Simulation summary

We ran r²SCAN+rVV10 on Se-Te-Sb-Ge glass (20 at.% Te, 17 at.% Sb and 5 at.% Ge, balance Se) (remark: a learned potential made the glass; its conductivities tend to be high) and found that its κ_min (Cahill-Pohl, 300 K) is 0.25 W/(m·K), its high-temperature minimum thermal conductivity (Cahill model) is 0.25 W/(m·K), its longitudinal elastic wave speed is 2.16 km/s and its transverse sound speed cT is 1.19 km/s.

We ran r²SCAN+rVV10 on amorphous Ge14Sb14As8Te64 (remark: a learned potential made the glass; its conductivities tend to be high) and found that its κ_min (Cahill-Pohl, 300 K) is 0.24 W/(m·K), its high-temperature minimum thermal conductivity (Cahill model) is 0.24 W/(m·K), its longitudinal elastic wave speed is 2.24 km/s and its transverse sound speed cT is 1.18 km/s.